According to ωB97M-V/C-PCM//B3LYP-D4, the aqueous cleavage of the W-O bond of WO2(OH)-OWO2OH (a cluster model of WO3) by acid hydrolysis with H3O⁺ (no further explicit waters, etchant at 1 mol/L, hydrolysis) (remark: this method missed its lab check; in ωB97M-V/SMD it lies below a neighboring minimum, so is no barrier from that side; includes the metal's uptake of water; the metal may hold too few waters; with so few waters the separated reactants lie too high, so the etchant seems too reactive; forms with a further bridge, which can be much lower, were left out) has a ΔG‡ (W–O cleavage, 25 °C, vs. separated reactants) of 12.4 kJ mol⁻¹.
According to ωB97M-V/SMD//B3LYP-D4, aqueous H2O2/H3O⁺ oxidation of the Ge-Si bond in the SiGe model cluster GeH2(SiH3)-SiH3 (1 mol dm⁻³ preassociated etchant, 3 further water molecules treated explicitly, oxidation in one elementary step) (remark: this method missed its lab check) has a Gibbs free energy of activation from the separated reactants, Ge–O and Si–O forming, Ge–Si and O–O breaking, 2 H transferred, T = 25 °C of 130.5 kJ mol⁻¹.
According to r2SCAN-D4/SMD//B3LYP-D4, Ge–Ge bond oxidation in GeH(GeH3)2-GeH3 (a germanium cluster model) by H2O2 in aqueous solution (3 additional explicit water molecules, 1 M etchant, single-step oxidation) (remark: this method missed its lab check) has a relative Gibbs energy of the TS referenced to separated reactants (2 Ge-O bonds formed, Ge-Ge bond broken, O-O bond broken, 25 °C) of 139.7 kJ mol⁻¹.
At the PBE0-D3(BJ)/SMD//B3LYP-D4 level, the Sn-O hydrolysis step in acidic wet etching of SnO2 (modeled by the Sn(OH)3-OSn(OH)3 cluster) with aqueous H3O⁺ (with 3 extra water molecules treated explicitly, 1 mol L⁻¹ etchant, via hydrolysis) (remark: this method missed its lab check; includes the metal's uptake of water; the metal may hold too few waters; forms with a further bridge, which can be much lower, were left out) shows a ΔG‡ (Sn–O cleavage, 25 °C, vs. separated reactants) of -29.8 kJ mol⁻¹.
At the r2SCAN-D4/SMD//B3LYP-D4 level, the aqueous cleavage of the Ga-O bond of Ga(OH)2(H2O)-OZn(OH)(H2O)2 (a cluster model of an oxide of In, Ga, Zn or Sn, such as IGZO or ITO) by water (hydrolysis in pure water, 3 additional explicit water molecules) (remark: this method missed its lab check; includes the metal's uptake of water; the metal may hold too few waters; forms with a further bridge, which can be much lower, were left out) shows a ΔG‡ (Ga–O cleavage, 25 °C, vs. separated reactants) of 19.3 kJ mol⁻¹.
At the LC-ωPBE-D3(BJ)/SMD//B3LYP-D4 level, the HCl-assisted oxidation by H2O2 in water of the Ge-Si bond in a GeH2(SiH3)-SiH3 cluster representing SiGe (1 mol dm⁻³ preassociated etchant, 3 further water molecules treated explicitly, oxidation in one elementary step) (remark: this method missed its lab check) shows a Gibbs free energy of activation from the separated reactants, Ge–O and Si–O forming, Ge–Si and O–O breaking, 2 H transferred, T = 25 °C of 147.9 kJ mol⁻¹.
According to r2SCAN-D4/SMD//B3LYP-D4, the Mo-O hydrolysis step in acidic wet etching of MoO3 (modeled by the MoO2(OH)-OMoO2OH cluster) with aqueous H3O⁺ (1 explicit waters beyond the reactants, c(etchant) = 1 mol/L, hydrolysis) (remark: this method missed its lab check; in ωB97M-V/SMD it lies below a neighboring minimum, so is no barrier from that side; includes the metal's uptake of water; the metal may hold too few waters; with so few waters the separated reactants lie too high, so the etchant seems too reactive; forms with a further bridge, which can be much lower, were left out) has a TS ΔG relative to infinitely separated reactants, Mo-O cleavage and H transfer, 25 °C of 52.4 kJ mol⁻¹.
At the PBE0-D3(BJ)/SMD//B3LYP-D4 level, the aqueous cleavage of the Ta-O bond of TaO(OH)2-OTaO(OH)2 (a cluster model of Ta2O5) by OH⁻ (2 further explicit waters, etchant at 1 mol/L, hydrolysis) (remark: this method missed its lab check; in ωB97M-V/SMD it lies below a neighboring minimum, so is no barrier from that side; includes the metal's uptake of water; the metal may hold too few waters; forms with a further bridge, which can be much lower, were left out) shows a TS ΔG relative to infinitely separated reactants, Ta-O cleavage and H transfer, 25 °C of -61.4 kJ mol⁻¹.